compound; symmetry; system; theory; remark; result
AgTl2CrCl6; C2/m; Mg incorporated on the Tl sublattice (Mg_Tl), substitution level 1/8; r2SCAN; -; "calculated largest energy gap near the Fermi level 1.203 eV; calculated energy gap between occupied and unoccupied states 0.019 eV"
PS2; P-3m1; -; rev-vdW-DF2; -; DOS within ~0.4 eV of EF 0.362 states/eV per atom
Pt3AgCu4; Pmm2; -; SevenNet-l3i5 (machine-learned potential); -; enthalpy of formation -0.09 eV per atom
Co4Pd2PtMn2; C2/m; -; r2SCAN; doubtful: it includes the strain energy of another functional's geometry; enthalpy of mixing ΔH_mix from the C2/m end members Co4Pd3Mn2 and Co4Pt3Mn2 -2.739 meV/atom